Computed values

AlCu4 (101) (I4/m, No. 87), 9.2 Å film
functional: r2SCAN
average nearest-neighbor distance: 2.473 angstrom
slab thickness between the outermost nuclei: 8.204 angstrom
shortest interatomic distance: 2.428 angstrom